In4AsPSb2 (space group Cm); rSCAN (remark: doubtful: it includes the strain energy of another functional's geometry); formation energy from the elements: -0.3 eV/atom